DFT results

reaction Mo(acac)3(g) + 9 H2O2(g) → Mo(s) + 9 CO2(g) + 6 CO(g) + 39/2 H2(g), acac: acetylacetonate by r²SCAN+rVV10//rev-vdW-DF2 (remark: this method missed its lab check, putting depositions too far uphill) -> electronic reaction energy ΔEr -10.47 eV, Gibbs reaction energy at 200 °C, all gases at 1 bar each -29.62 eV, Gibbs reaction energy at 300 °C, all gases at 1 bar each -32.74 eV, Gibbs reaction energy at 400 °C, all gases at 1 bar each -35.87 eV